Calculated properties

a regular O atom near the interface of amorphous SiO2 on amorphous InGaZnO4 (model 2), 0.5 Å into the amorphous SiO2 from interface 2, total charge +1, reaction: O-H → H on another O, sought towards the channel's middle by r2SCAN meta-GGA (remark: one path at one site in one model; not checked against measurements) -> E_a,rev 0.10 eV
clean Si(001)-(2×1) terraces separated by rebonded SB steps, reaction PH3(g) → PH2* + H* (dissociative adsorption) at two neighbouring rebonded atoms at a step's foot (bare Si and bare Si), slab model with a 4.73 nm² lateral cell by r²SCAN+rVV10 (remark: this method missed its lab check on barriers; a structure isn't fully relaxed; other bonds change too; the steps were kept buckled, though a level form with spins is lower in some methods) -> E_a,rev 1.45 eV
α-cristobalite SiO2(101) at a surface fluorine density of 4.9 nm⁻², ligand transfer F* + AlCl(CH3)2 → Cl* + AlF(CH3)2, which hands Cl to a top Si atom (originally bonded to 3 O and 1 F), periodic surface cell, 1.63 nm² in area by ωB97M-V//r²SCAN+rVV10 (remark: r2SCAN+rVV10 missed its lab check on barriers; a higher saddle may lie on the way; the by-product is still bonded; the saddle covers only part of the step) -> reverse barrier from the adsorbed products 0.21 eV
2×1-reconstructed Si0.5Ge0.5(100) surface, one Cl per dimer atom, etch step (*Si)GeCl3 + HCl(g) → *SiH + GeCl4(g) (HCl breaking the last Ge-Si back bond; once the site has reacted with 2 Cl2), starting geometry around one Ge atom: Ge-Cl bonds of 2.17, 2.17 and 2.17 Å, Ge-Si bond of 2.52 Å, in a cell of 1.22 nm² by HSE06-D3(BJ)//r²SCAN+rVV10 (remark: r2SCAN+rVV10 missed its lab check on barriers; a barrierless path may exist; a higher saddle may lie on the way; includes the strain of a crowded layer; one random arrangement of the alloy; the saddle covers only a later part of the step; the saddle covers only part of the step) -> reverse barrier from the adsorbed products 2.61 eV
O dangling bond (backed by one Si) near the interface of SiO2 on Si(001), 3.8 Å into the amorphous SiO2 from interface 1, total charge 0, reaction: O-H + H′2 → O-H′ + HH′ by r2SCAN meta-GGA (remark: one path at one site in one model; the same calculation in HSE06 missed its lab check) -> E_a,rev 2.80 eV